DFT results

Pr₂InH₂(116) slab (#139)
functional: r2SCAN
specific surface energy: 1.05 J m⁻²

Fm-3m Pt(100) on Pm-3m BaSnO₃(100)
functional: r2SCAN+rVV10
minimum atom–atom distance between film and substrate: 2.10 Å
interface dipole potential: 0.930 eV

R-3m Ti₅Al₂C₃(0001) on P6₃/mmc Ru(0001)
functional: r2SCAN+rVV10
work of separation W_sep: 5.36 J m⁻²
minimum atom–atom distance between film and substrate: 2.52 Å
work function of Ti₅Al₂C₃ minus that of Ru: -0.401 eV

F-43m InAs(110) covered by R-3c InF₃(10-14)
functional: r2SCAN+rVV10 with HSE06 band edges
band offset VBM(InF₃) − VBM(InAs): -5.46 eV
band offset CBM(InF₃) − CBM(InAs): 0.686 eV

P6₃/mmc MoTe₂(0001) covered by P-3m1 Sm₂O₂S(0001)
functional: r2SCAN+rVV10 with HSE06 band edges
remark: 4f levels left out
band offset VBM(Sm₂O₂S) − VBM(MoTe₂): -0.686 eV
band offset CBM(Sm₂O₂S) − CBM(MoTe₂): 2.04 eV

Pm-3m HoMg(100) on Ia-3d Y3Al5O12(100)
functional: r2SCAN+rVV10
remark: this method failed a lab check: work of separation
work of separation W_sep: 2.15 J m⁻²

GaGeO3 (P21/c)
functional: r2SCAN
E_f: -1.73 eV atom⁻¹

Cd(0001) on HfO2(100) (polar orthorhombic hafnia structure)
functional: r2SCAN+rVV10
interfacial separation: 2.59 Å